Simulation summary

Task: estimate the r2SCAN result for the (100) facet of lutetium oxyorthosilicate [C2/c, no. 15].
Answer: semilocal electron affinity 1.55 eV and semilocal ionisation energy 6.39 eV

Q: What does r²SCAN+rVV10 give for the (01$\bar{1}$2) facet of HgBaO$_{2}$ [R$\bar{3}$m, no. 166]?
A: The semilocal electron affinity is 1.99 eV and the semilocal ionisation energy is 4.85 eV.

Q: What does r2SCAN give for the (001) facet of Ca$_{2}$BaSi$_{3}$O$_{9}$ [P$\bar{1}$, no. 2]?
A: The semilocal electron affinity is 0.39 eV and the semilocal ionisation energy is 5.86 eV.

Task: estimate the r²SCAN+rVV10 result for the (001) facet of Pb$_{4}$(CO$_{3}$)Cl$_{6}$·H$_{2}$O [P2$_{1}$/m, no. 11].
Answer: semilocal electron affinity 3.21 eV and semilocal ionisation energy 7.14 eV

Q: What does r2SCAN give for the (10$\bar{1}$0) facet of aluminum nitride?
A: The semilocal electron affinity is 1.28 eV and the semilocal ionisation energy is 6.17 eV.
Experimentally, AlN (P63mc) has an electron affinity of 1.9 eV and an ionisation energy of 9.5 eV (air-exposed epitaxial film, unchanged after sputter and anneal, synchrotron ARUPS).

Q: What does r2SCAN give for the (0001) facet of La$_{6}$TeO$_{12}$ [R$\bar{3}$, no. 148]?
A: The semilocal electron affinity is 2.35 eV and the semilocal ionisation energy is 5.92 eV.

Task: estimate the r²SCAN+rVV10 result for the (111) facet of anti-bixbyite zinc nitride.
Answer: semilocal electron affinity 3.89 eV and semilocal ionisation energy 4.02 eV

Q: What does r²SCAN+rVV10 give for the (0001) facet of aluminum arsenite [R$\bar{3}$, no. 148]?
A: The semilocal electron affinity is 1.74 eV and the semilocal ionisation energy is 5.94 eV.

Task: estimate the r²SCAN+rVV10 result for the (11$\bar{2}$0) facet of InZnPS [R3m, no. 160].
Answer: semilocal electron affinity 4.13 eV and semilocal ionisation energy 5.39 eV

Task: estimate the r²SCAN+rVV10 result for the (11-1) surface of Ba2GeAs2 [P21/c] (remark: about 0.4 eV more on a face of like energy).
Answer: semilocal electron affinity 2.42 eV and semilocal ionisation energy 3.09 eV

Task: estimate the r2SCAN result for the (010) surface of CaLaCrMoO6 [Pc].
Answer: semilocal electron affinity 3.68 eV and semilocal ionisation energy 3.91 eV

Task: estimate the r²SCAN+rVV10 result for the (100) facet of ZnCu$_{2}$GeTe$_{2}$S$_{2}$ [C2, no. 5] (remark: about 0.5 eV more on a face of like energy).
Answer: semilocal electron affinity 4.06 eV and semilocal ionisation energy 4.64 eV

Task: estimate the r2SCAN result for the (0001) facet of Sc$_{6}$TeO$_{12}$ [R$\bar{3}$, no. 148].
Answer: semilocal electron affinity 2.94 eV and semilocal ionisation energy 7.25 eV

Task: estimate the r²SCAN+rVV10 result for the (100) surface of CsBiF6 [Fm-3m].
Answer: semilocal electron affinity 5.69 eV and semilocal ionisation energy 10.04 eV

Task: estimate the r²SCAN+rVV10 result for the (100) surface of CrAsO4 [Pnma] (remark: about 1.4 eV more on a face of like energy; a learned potential puts a cut that couldn't be used 0.24 J/m² lower).
Answer: semilocal electron affinity 3.48 eV and semilocal ionisation energy 5.91 eV

Task: estimate the r²SCAN+rVV10 result for the (110) facet of stannite-type InZn$_{2}$CuSe$_{4}$.
Answer: semilocal electron affinity 4.58 eV and semilocal ionisation energy 5.30 eV